compound, symmetry, case, theory, BEEF-vdW ensemble standard deviation of the H2O adsorption energy [eV], BEEF-vdW ensemble standard deviation of the NH3 adsorption energy [eV], Bayesian error estimate σ for the difference in H2O and NH3 adsorption energies (BEEF-vdW) [eV]
Mo3Al2Si4(0 0 1) slab, #5, slab: large, the study of adsorption in BEEF-vdW (on RPBE's structures), 0.17, 0.16, 0.03